Simulation summary

Task: estimate the a photovoltaic cell's simulation (drift-diffusion, with G0W0's gap and AMSET on r2SCAN's bands) result for BeCdSn<sub>2</sub>P<sub>4</sub> [#82] (light: 520, lifetime: 1, gap: G0W0, bands: semilocal).
Answer: PCE under a 520 nm laser 43.5 %, V<sub>oc</sub> under 520 nm laser irradiation 1.22 V, short-circuit current per unit incident power under 520 nm laser illumination 417 mA/W and fill factor (FF) under a 520 nm laser 85 %